DFT results

CoZrP2 (P4/nmm) by SevenNet-0 (machine-learned potential) -> enthalpy of formation -0.99 eV/atom
cubic IrPd₃ (Pm-3m) by SevenNet-l3i5 (machine-learned potential) -> enthalpy of formation 0.17 eV/atom
orthorhombic Ta₁₀Ge₃Si₃ (Fmm2) by MACE-MPA-0 (machine-learned potential) -> enthalpy of formation -0.47 eV/atom
monoclinic SnSi₂O₆ (C2) by DFT (PBE) (remark: doubtful: it includes the strain energy of another functional's geometry) -> enthalpy of formation -2.17 eV/atom
trigonal PbGe₂SnTe₅ (P3m1) by DFT (PBE) (remark: doubtful: it includes the strain energy of another functional's geometry) -> enthalpy of formation -0.15 eV/atom
orthorhombic TaLu₃O₇ (C222₁) by r2SCAN+rVV10 (remark: doubtful: it includes the strain energy of another functional's geometry) -> enthalpy of formation -3.76 eV/atom
cubic Co₂Th (Fd-3m) by DFT (PBEsol) -> enthalpy of formation -0.24 eV/atom
tetragonal Ge₃Si (P-4m2) by DFT (r2SCAN) (remark: doubtful: it includes the strain energy of another functional's geometry) -> enthalpy of formation 0.01 eV/atom
orthorhombic NbZr₂CN₂ (Imm2) by DFT (PBEsol) -> enthalpy of formation -1.45 eV/atom
Cd2ZnO3 (Immm) by MACE-MPA-0 (machine-learned potential) -> enthalpy of formation -1.21 eV/atom
tetragonal VSrBa₂O₅ (I4/mcm) by PBE+U -> enthalpy of formation -2.89 eV/atom
orthorhombic HgCd₂F₆ (Immm) by DFT (PBEsol) -> enthalpy of formation -2.23 eV/atom
monoclinic TaSi₂C₃ (Cm) by DFT (PBE) (remark: doubtful: it includes the strain energy of another functional's geometry) -> enthalpy of formation 0.52 eV/atom
monoclinic Bi₂Pb₂Te₅ (Cm) by SevenNet-l3i5 (machine-learned potential) -> enthalpy of formation -0.27 eV/atom; vs experimental value: Bi2Pb2Te5 (P-3m1): formation enthalpy = -225 kJ/mol
MgCdSn2O4 (Amm2) by MACE-MPA-0 (machine-learned potential) (remark: doubtful: it relaxed to a cell whose proportions differ from the given one's by over 8%) -> enthalpy of formation -1.52 eV/atom
Sn2W2S7Se (P3m1) by PET-MAD-S 1.6 (machine-learned potential) (remark: doubtful: it includes the strain energy of another functional's geometry) -> enthalpy of formation -0.42 eV/atom
VPtS2Se2 (C2/m) by optB88-vdW (remark: doubtful: it includes the strain energy of another functional's geometry) -> enthalpy of formation -0.59 eV/atom
orthorhombic Al₄SbAs₃ (Amm2) by DFT (r2SCAN) -> enthalpy of formation -0.50 eV/atom
orthorhombic NiSrCO₄ (Ccc2) by PBE+U -> enthalpy of formation -2.12 eV/atom
PbHgSSe (R3m) by DFT (PBE) (remark: doubtful: it includes the strain energy of another functional's geometry) -> enthalpy of formation -0.25 eV/atom
Ag2CuSb (Pmm2) by PBE+SOC (remark: doubtful: it includes the strain energy of another functional's geometry) -> enthalpy of formation 0.12 eV/atom
monoclinic MnCuLi₄O₄ (P2/m) by revPBE (remark: doubtful: it includes the strain energy of another functional's geometry) -> enthalpy of formation -1.35 eV/atom
tetragonal ZrTiSr₂O₆ (P4/mcc) by SevenNet-l3i5 (machine-learned potential) -> enthalpy of formation -3.17 eV/atom
trigonal MoPtSe₃Te (P3m1) by PBE+D3(BJ) -> enthalpy of formation -0.27 eV/atom
hexagonal LiNaSe₂ (P-6m2) by PET-OMat-S (machine-learned potential) -> enthalpy of formation -0.84 eV/atom
Sc3AlN4 (R-3m) by DFT (PBEsol) -> enthalpy of formation -1.84 eV/atom
orthorhombic Ti₂ZrBa₃O₉ (Amm2) by DFT (r2SCAN) -> enthalpy of formation -3.46 eV/atom
hexagonal Sn₄Mn₆HfGe₂ (P6/mmm) by SCAN (remark: doubtful: it includes the strain energy of another functional's geometry) -> enthalpy of formation -0.19 eV/atom
rhombohedral AgNO₃ (R3m) by DFT (r2SCAN) -> enthalpy of formation -0.28 eV/atom; vs experimental value: AgNO3 (Pbca): formation enthalpy = -124.4 kJ/mol (298 K)
hexagonal FeGaIn₂Te₆ (P-6m2) by r2SCAN+rVV10 (remark: doubtful: it includes the strain energy of another functional's geometry) -> enthalpy of formation -0.11 eV/atom
TaV2RuCN3 (P3m1) by DFT (PBE) -> enthalpy of formation -0.42 eV/atom
trigonal Al₇InN₈ (P3m1) by DFT (PBEsol) -> enthalpy of formation -1.28 eV/atom